{"compound": "TaNb7Mo4", "space_group": "I4/mmm, #139", "method": "GGA-PBEsol", "N(E) within ~0.4 eV of EF [states/eV per atom]": 0.931, "maximum zone-centre vibrational frequency of the computational cell [1/cm]": 251.7, "alloy formation enthalpy from the P4/mmm parent compounds Ta2Mo and Nb2Mo [meV atom⁻¹]": 4.497}
{"compound": "Ga5AlN4As2", "space_group": "P3m1, #156", "method": "GGA-PBEsol", "N(E) within ~0.4 eV of EF [states/eV per atom]": 0.132}
{"compound": "HfVS2Se2", "space_group": "P2/m, #10", "method": "HSE06+D3(BJ)", "N(E) within ~0.4 eV of EF [states/eV per atom]": 0.124, "DOS spin polarization near EF [%]": 63.04, "maximum site-projected spin moment [μ_B]": 1.148}
{"compound": "Mn2FeNi", "space_group": "Pmm2", "method": "LDA", "N(E) within ~0.4 eV of EF [states/eV per atom]": 1.240}
{"compound": "FeN4", "space_group": "P-1, #2", "method": "r²SCAN", "remark": "doubtful: the average over energy may be far from the value at the Fermi level itself, and can even change the other way", "N(E) within ~0.4 eV of EF [states/eV per atom]": 0.233}
{"compound": "HfV2C2", "space_group": "Immm, #71", "method": "GGA-PBEsol", "remark": "doubtful: it relaxed to a cell whose proportions differ from the given one's by over 8%", "N(E) within ~0.4 eV of EF [states/eV per atom]": 0.380}
{"compound": "In3SbSe2", "space_group": "Fmmm, #69", "method": "r²SCAN", "N(E) within ~0.4 eV of EF [states/eV per atom]": 0.307}
{"compound": "Nb2InC", "space_group": "R3m", "method": "LDA", "N(E) within ~0.4 eV of EF [states/eV per atom]": 0.403}
{"compound": "FePd2Pt", "space_group": "Fmmm, #69", "method": "HSE", "N(E) within ~0.4 eV of EF [states/eV per atom]": 0.500, "DOS spin polarization near EF [%]": -45.80, "maximum zone-centre vibrational frequency of the computational cell [1/cm]": 221.9, "maximum site-projected spin moment [μ_B]": 3.772}
{"compound": "HfZn3", "space_group": "I4/mmm, #139", "method": "HSE", "N(E) within ~0.4 eV of EF [states/eV per atom]": 0.256, "maximum zone-centre vibrational frequency of the computational cell [1/cm]": 208.9}
{"compound": "Ti2Ge2O7", "space_group": "C2/m", "method": "AM05", "N(E) within ~0.4 eV of EF [states/eV per atom]": 0.437, "DOS spin polarization near EF [%]": 4.97, "maximum site-projected spin moment [μ_B]": 0.130}
{"compound": "Hf5ZrO6", "space_group": "P-6, #174", "method": "GGA-PBEsol", "N(E) within ~0.4 eV of EF [states/eV per atom]": 0.064, "Hill shear modulus [GPa]": 133.5, "VRH Young's modulus [GPa]": 334.1, "maximum zone-centre vibrational frequency of the computational cell [1/cm]": 550.2, "alloy formation enthalpy from the P-62m parent compounds ZrO and HfO [meV atom⁻¹]": -3.598, "polycrystalline Poisson's ratio ν (Hill average)": 0.251}